DFT results

A neutral Zn atom on In's site in bare InAs(001)-β2(2×4) (2.96 nm² supercell) was studied in rev-vdW-DF2//r2SCAN+rVV10 (remark: r2SCAN+rVV10 missed its lab check; a carrier lies partly on the slab's underside; may include the trapping of the dopant's carrier), where its ΔE_seg from atomic layer 6 to a fourfold site of atomic layer 2 (top layer = 1), negative if favourable equals 0.31 eV, its E_seg(L6→L2, threefold), negative for favourable segregation equals 0.00 eV and its energy change on moving the atom from the sixth to the fourth layer equals 0.06 eV.